At the G0W0 from r²SCAN (with r²SCAN's spin-orbit coupling added) level, LaIrS₃ [Pnma, no. 62] shows a calculated direct bandgap Eg,dir (G0W0 with SOC) of 1.62 eV and a calculated direct QP gap minus fundamental QP gap (G_0W_0, SOC included) of 0.10 eV.
According to G0W0 from r²SCAN (with r²SCAN's spin-orbit coupling added), KSbTe₂ [C2/c, no. 15] has a calculated direct bandgap Eg,dir (G0W0 with SOC) of 1.57 eV and a calculated direct QP gap minus fundamental QP gap (G_0W_0, SOC included) of 0.07 eV.
At the G0W0 from r²SCAN (with r²SCAN's spin-orbit coupling added) level, InSe [C2/m, no. 12] shows a calculated direct bandgap Eg,dir (G0W0 with SOC) of 2.33 eV and a calculated direct QP gap minus fundamental QP gap (G_0W_0, SOC included) of 0.03 eV.
According to G0W0 from r²SCAN (with r²SCAN's spin-orbit coupling added), TeSe [P1, no. 1] has a calculated direct bandgap Eg,dir (G0W0 with SOC) of 0.87 eV and a calculated direct QP gap minus fundamental QP gap (G_0W_0, SOC included) of 0.04 eV.
At the G0W0 from r²SCAN (with r²SCAN's spin-orbit coupling added) level, Bi2Se3 [C2/m] shows a calculated direct bandgap Eg,dir (G0W0 with SOC) of 0.78 eV and a calculated direct QP gap minus fundamental QP gap (G_0W_0, SOC included) of 0.04 eV.
According to G0W0 from r²SCAN, BF₃ [P6₃/m, no. 176] has a calculated direct bandgap Eg,dir (G0W0 with SOC) of 14.75 eV and a calculated direct QP gap minus fundamental QP gap (G_0W_0, SOC included) of 0.45 eV.
According to G0W0 from r²SCAN, MgAl₂SiN₄ [Pc, no. 7] has a calculated direct bandgap Eg,dir (G0W0 with SOC) of 6.25 eV and a calculated direct QP gap minus fundamental QP gap (G_0W_0, SOC included) of 0.05 eV.
According to G0W0 from r²SCAN (with r²SCAN's spin-orbit coupling added), AgNbO3 [C2/m] has a calculated direct bandgap Eg,dir (G0W0 with SOC) of 3.29 eV and a calculated direct QP gap minus fundamental QP gap (G_0W_0, SOC included) of 0.02 eV.